{"compound": "GaVO4", "space_group": "Cmmm", "method": "LAK", "electron effective mass [m_e]": 0.84}
{"compound": "cubic double perovskite Sr2GaSbO6", "system": "(110) in-plane biaxial strain of +2%, no out-of-plane cell relaxation", "method": "PBEsol", "remark": "doubtful", "harmonic average of the effective mass of holes over crystal directions [m_e]": 0.989}
{"compound": "Sn2GeSi3N8", "space_group": "Pm", "method": "SevenNet-0 (machine-learned potential)", "remark": "without LO-TO splitting", "ω_max(Γ) [cm^-1]": 947}
{"compound": "InTe", "space_group": "P63/mmc", "method": "r²SCAN+D3(BJ)", "Voigt–Reuss–Hill shear modulus [GPa]": 12.82, "Young's modulus (Voigt–Reuss–Hill average) [GPa]": 32.41, "stiffness matrix element C11 [GPa]": 54.84, "stiffness matrix element C12 [GPa]": 17.46, "stiffness matrix element C13 [GPa]": 9.00}